DFT results

r2SCAN ΔSCF on r2SCAN+rVV10 geometries gives a surface Hf atom (bonded to 6 O, and to Cl of the adsorbate; 1.6 Å below the adsorbate-free surface's top heavy atom; one of 2 alike) beside reacted SOCl2 (split into ClOS (on Hf and O) and Cl (on Hf)) on OH-terminated m-HfO2(-111) (terminal OH: 2.3 nm⁻², bridging OH: 2.3 nm⁻²) (areal coverage of 0.76 per square nanometer) (remark: its lab check passed, but had no case like this; other products may be lower; less sure for a transition metal in a compound) a Hf 4f7/2 CLS relative to the substrate component of 0.19 eV, an initial-state term of ΔEB(Hf 4f7/2) relative to the substrate line of 0.11 eV and a final-state relaxation term in BE(Hf 4f7/2) − BE(substrate Hf 4f7/2) of 0.08 eV.